DFT results

Crystal	Symmetry	System	Theory	Remark	Calculated energy band gap [eV]	experiment
K2ScSbTe3S	Pm	+2.4% uniaxial strain along [001], other dimensions held	DFT-HSE06	-	1.91	-
HfTi2GeO8	Imm2	-	LAK	-	2.19	-
ordered LaZn1.5Cd0.5	No. 187	-	DFT-HSE06	-	0.00	-
LiCd2InS4	I-42m	-	DFT-HSE06	-	2.71	-
Zr2LiAu	No. 123	on the lattice of Zr2PdAu	DFT-HSE06	-	0.00	-
Y3Sc2InN6	No. 12	+3.6% uniaxial strain along [010]	DFT-HSE06	-	1.63	-
B4P3N	No. 44	+3% biaxial strain in the (010) plane, other dimensions held	DFT-HSE06	-	0.88	-
Lu (lutetium)	No. 194	+3% biaxial strain in the (11-20) plane, other dimensions held	DFT-HSE06	-	0.00	unstrained Lu (P63/mmc): band gap = 0 eV (a metal, no gap)
Ga4AlBN6	No. 146	+2% uniaxial strain along [0001]	DFT-r2SCAN	-	2.99	-
ordered SnS0.4Te0.6	No. 8	+2% biaxial strain in the (001) plane, other dimensions held	optB88-vdW	doubtful: the gap is so narrow that the bands may be crossed or inverted	0.04	-
CsY2TlSe4	No. 187	+0.5% uniaxial strain along [0001]	optB88-vdW	-	1.60	-
SrCaTiPtO6	No. 82	-	r2SCAN0	-	3.67	-
Pb3Sn2SeTe4	No. 166	+1.6% biaxial strain in the (11-20) plane, other dimensions held	optB88-vdW	-	0.38	-
MgZnSi2N4	I-4	-	evGW@r2SCAN	-	5.10	-
CdMgSTe	No. 25	-2.25% biaxial strain in the (100) plane	mBJ	-	1.87	-
ordered BCl1.5I1.5	No. 174	at 0.5 GPa	DD-PBE0	-	4.99	-
AgPdH3	P63/mmc	on the lattice of KPdH3	DFT-HSE06	-	0.00	-
stannite Cu2CdSiTe4	I-42m	+1% biaxial strain in the (110) plane	evGW@r2SCAN	-	0.86	-
ordered In2Se2.5S0.5	No. 8	-2.4% uniaxial strain along [010]	r2SCAN+D3(BJ)	-	0.96	-
γ-InSe	R3m	+3% uniaxial strain along [1-100], other dimensions held	B3LYP	-	1.07	unstrained InSe (γ, R3m): band gap = 1.25 eV (single crystal, 298 K, PL peak energy, exfoliated multilayer flake about 20 nm thick, photoluminescence)
TlHF2	No. 166	-	DFT-r2SCAN	-	4.05	-
W4CuAgAl6	No. 12	-	DFT-PBEsol	-	0.00	-
TiPtS3Se	P3m1	-0.8% biaxial strain in the (0001) plane	r2SCAN+D3(BJ)	doubtful: the gap is so narrow that the bands may be crossed or inverted	0.14	-
Ru4As6BiP	No. 8	-	LAK	-	0.51	-